We ran HSE06 on indium phosphate (space group I41/amd, tetragonal) (same cell size and shape as LuPO4) and found that its calculated smallest valence-to-conduction band gap at the same k-point is 4.706 eV.
We ran HSE06 on ScAgSe2 (space group R3m) and found that its calculated smallest valence-to-conduction band gap at the same k-point is 2.446 eV.
We ran HSE06 on hexagonal germania ((0001)-plane biaxial strain: +1.5%) and found that its calculated smallest valence-to-conduction band gap at the same k-point is 5.548 eV, its energy relative to the unstrained structure is 1.342 meV per atom and its average in-plane stress (tensile positive) is 1.028 GPa. Experiment gives unstrained GeO2 (hexagonal, quartz type, P3121) a band gap of 6.6 eV.
When PbBi2S4 (space group R-3m, rhombohedral) (same cell size and shape as CaBi2S4) is calculated with LDA, the calculated smallest valence-to-conduction band gap at the same k-point is 0.303 eV.
We ran HSEsol on Ti2Pd2GeSi (space group R3m, rhombohedral) (ε_biax = +2.4% in the (0001) plane, all other strains zero) and found that its calculated smallest valence-to-conduction band gap at the same k-point is 1.556 eV.
When In7P2As5 (space group R3m, rhombohedral) is calculated with HISS, the calculated smallest valence-to-conduction band gap at the same k-point is 1.050 eV and the hole conductivity effective mass (directional harmonic mean) is 0.143 m0.
When Ag2HgGeS3Te (space group Cm, monoclinic) ((001)-plane biaxial strain: +1.5%) is calculated with GW (G0W0@r2SCAN) (remark: doubtful), the calculated smallest valence-to-conduction band gap at the same k-point is 0.733 eV.
When bismuth oxide iodide (space group C2/m, monoclinic) is calculated with rVV10, the calculated smallest valence-to-conduction band gap at the same k-point is 1.098 eV. When BiOI (P4/nmm) is measured, the smallest direct gap is 1.94 eV (298 K, optical absorption).
When KCu3Se2 (space group P-3m1) is calculated with GW (G0W0@r2SCAN), the calculated smallest valence-to-conduction band gap at the same k-point is 1.879 eV.
When Al2Se5 (space group I4/m, tetragonal) (+2% axial strain in the [100] direction) is calculated with GW (G0W0@HSE06), the calculated smallest valence-to-conduction band gap at the same k-point is 2.929 eV.
When K2Na2SnO4 (space group C2/m, monoclinic) is calculated with TASK, the calculated smallest valence-to-conduction band gap at the same k-point is 3.619 eV.
When ordered InAs0.4Sb0.6 (space group R3m, rhombohedral) is calculated with r2SCAN0, the calculated smallest valence-to-conduction band gap at the same k-point is 0.602 eV. Experimentally, InAs0.4Sb0.6 (alloy, F-43m) has an optical gap of 0.1 eV (298 K, approximate composition of gap minimum; may be raised by Moss-Burstein shift, optical absorption).
We ran HSE06 on GaB2P3 (space group Imm2, orthorhombic) and found that its calculated smallest valence-to-conduction band gap at the same k-point is 1.482 eV.
When BS (space group R3m) is calculated with r2SCAN+rVV10, the calculated smallest valence-to-conduction band gap at the same k-point is 3.450 eV.
We ran LDA on Mg2HgZn3Te6 (space group P3m1) and found that its calculated smallest valence-to-conduction band gap at the same k-point is 0.674 eV.
We ran M08-SO on ordered Zn0.5Hg0.5Te (space group P3m1, trigonal) and found that its calculated smallest valence-to-conduction band gap at the same k-point is 2.153 eV.
We ran r2SCAN on chalcopyrite magnesium germanium arsenide and found that its calculated smallest valence-to-conduction band gap at the same k-point is 1.215 eV.
When SnPtS2Se2 (space group P-3m1, trigonal) ((0001)-plane biaxial strain: +1%) is calculated with HSE06+D3(BJ), the calculated smallest valence-to-conduction band gap at the same k-point is 1.554 eV, the energy relative to the unstrained structure is 2.138 meV per atom and the average in-plane stress (tensile positive) is 1.674 GPa.
When YZnPO (space group P4/nmm, tetragonal) is calculated with M06-HF, the calculated smallest valence-to-conduction band gap at the same k-point is 5.917 eV.
When In4PAsSb2 (space group Pmm2, orthorhombic) ((001)-plane biaxial strain: +0.5%) is calculated with r2SCAN (remark: doubtful: the gap is so narrow that the bands may be crossed or inverted), the calculated smallest valence-to-conduction band gap at the same k-point is 0.042 eV.
We ran DD-PBE0 on NaLaIn2Cl6 (space group R3, rhombohedral) and found that its calculated smallest valence-to-conduction band gap at the same k-point is 5.678 eV.
We ran DD-r2SCANH on CaHOF (space group R3m, rhombohedral) and found that its calculated smallest valence-to-conduction band gap at the same k-point is 9.696 eV.
We ran HSEsol on magnesium iodide (space group R-3m, rhombohedral) and found that its calculated smallest valence-to-conduction band gap at the same k-point is 4.593 eV.
When Al2B4N3P3 (space group C222, orthorhombic) is calculated with MN12-SX, the calculated smallest valence-to-conduction band gap at the same k-point is 1.535 eV.
When GeSb2Se4 (space group R-3m, rhombohedral) (-0.75% axial strain in the [0001] direction) is calculated with PBE0, the calculated smallest valence-to-conduction band gap at the same k-point is 0.914 eV.
We ran rMGGAC on GeSi2 (space group I-4m2, tetragonal) and found that its calculated smallest valence-to-conduction band gap at the same k-point is 1.154 eV.
We ran TASK on α-silver gallium oxide ((0001)-plane biaxial strain: -2%) and found that its calculated smallest valence-to-conduction band gap at the same k-point is 2.833 eV. Experiment gives unstrained AgGaO2 (β, cristobalite structure, Pna21) a band gap of 2.18 eV.
We ran DD-r2SCANH on 3R-WS2 (space group R3m) and found that its calculated smallest valence-to-conduction band gap at the same k-point is 2.362 eV. Measurements on WS2 (R3m) find a smallest direct gap of 2.06 eV (3R, 77 K, A exciton transition energy, exciton binding not added).
We ran r2SCAN on Zn2GaNO2 (space group Cmc21, orthorhombic) and found that its calculated smallest valence-to-conduction band gap at the same k-point is 1.573 eV.
When LiZn2ScSe4 (space group I-42m) (at 0.5 GPa) is calculated with PBEsol0, the calculated smallest valence-to-conduction band gap at the same k-point is 3.942 eV.
We ran HISS on orthorhombic calcium metagermanate perovskite (-0.5% axial strain in the [001] direction) and found that its calculated smallest valence-to-conduction band gap at the same k-point is 4.968 eV.
We ran HSE06 on Pb3CdSe2Te2 (space group R3m, rhombohedral) and found that its calculated smallest valence-to-conduction band gap at the same k-point is 1.687 eV and its hole conductivity effective mass (directional harmonic mean) is 0.500 m0.